An O atom (bonded to 4 In; 2.92 Å from the defect) at interstitial H (charge +1; as a hydroxyl; nearest metals In at 2.6 Å, In at 2.6 Å, In at 2.8 Å, In at 2.9 Å and In at 3.1 Å) in amorphous In-Ga-Zn-O (In:Ga:Zn = 3:1:1) was studied in HSE06 on r2SCAN geometries (remark: such values missed their lab check; a learned potential made the glass), where its oxygen-17 quadrupolar coupling C_Q equals 1.04 MHz.

Within rev-vdW-DF2, Rh(cyclo[CCH2CH2CHCHCH2CH2CH])Cp adsorbed on Rh(211) (remark: this method missed its lab check; some starts fell apart, so it may be short-lived) is found to have an energy of formation from Rh(s), CH4(g) and H2(g) of 9.77 eV.